Q: What does ωB97M-V//r²SCAN+rVV10 give for tetrakis(dimethylamido)hafnium adsorbed on a full inhibitor layer of acetylacetone (enol) (bound by Hacac + OH* → C5H7O2* + H2O; 3.0 per nm²), less one molecule per cell, on hydroxylated monoclinic ZrO2(-111) with 4.5 bridging OH nm⁻² (in-plane cell area 1.33 nm²) (remark: not checked against measurements; the reference layer relaxed to a lower form)?
A: The non-dissociative adsorption energy (negative if bound) is -1.16 eV.

Task: estimate the r²SCAN+rVV10 result for tricarbonyl(cycloheptatriene)molybdenum adsorbed on a full inhibitor layer of aniline (bound by aniline → C6H6N* + ½ H2; 2.7 per nm²) on bare tungsten(110) (in-plane cell area 1.48 nm²) (remark: not checked against measurements).
Answer: non-dissociative adsorption energy (negative if bound) -0.77 eV

Task: estimate the RPBE//r²SCAN+rVV10 result for bis(ethylcyclopentadienyl)ruthenium adsorbed on bare ruthenium(10-10) (in-plane cell area 0.92 nm²) (remark: not checked against measurements; crowded by its periodic images; its electronic state is in doubt; r2SCAN+rVV10's magnetism here may be an artefact; the adsorbed molecule has a nearly broken bond).
Answer: non-dissociative adsorption energy (negative if bound) -0.16 eV

Task: estimate the r²SCAN+rVV10 result for tetrakis(ethylmethylamido)hafnium adsorbed on F-terminated amorphous HfO2 (6.7 F nm⁻²) (in-plane cell area 1.19 nm²) (remark: not checked against measurements; crowded by its periodic images; one patch of a glass that a learned potential made; the slab has a lower form).
Answer: non-dissociative adsorption energy (negative if bound) -2.87 eV

Q: What does optB88-vdW//r²SCAN+rVV10 give for H2 adsorbed on Si(100)-(2×1), with one H on each dimer atom, carrying the product of Si-H* + Ru(C6H6)(chd) → Si-Ru(C6H6)(chd·H)* (1.18 nm² cell) (remark: not checked against measurements)?
A: The non-dissociative adsorption energy (negative if bound) is -0.11 eV.

Task: estimate the r²SCAN+rVV10 result for H2 adsorbed on methylated amorphous SiO2 (a model of SiOCH), with 2.8 Si-CH3 and 1.4 OH per nm², carrying the product of O-H* + Mo(NMe2)4 → O-Mo(NMe2)3* + HNMe2 (1.45 nm² cell) (remark: not checked against measurements; a bond of the adsorbed molecule is much longer than in the gas; one patch of a glass that a learned potential made; the slab may have a lower form).
Answer: non-dissociative adsorption energy (negative if bound) -0.27 eV

Q: What does RPBE//r²SCAN+rVV10 give for WCl5 adsorbed on TiN(111) with θ(O) = 1 at the next N sites and θ(H) = 1/3 on top of the O (in-plane cell area 0.93 nm²) (remark: not checked against measurements; crowded by its periodic images; includes a surface proton's move; the adsorbed molecule is an ion)?
A: The non-dissociative adsorption energy (negative if bound) is -0.13 eV.

Q: What does r²SCAN+rVV10 give for bis(ethylcyclopentadienyl)ruthenium adsorbed on a full inhibitor layer of aniline (bound by aniline → C6H6N* + H*; 2.7 per nm²), less one molecule per cell, on bare noncrystalline Al2O3 (in-plane cell area 1.11 nm²) (remark: not checked against measurements; crowded by its periodic images; one patch of a glass that a learned potential made)?
A: The non-dissociative adsorption energy (negative if bound) is -1.30 eV.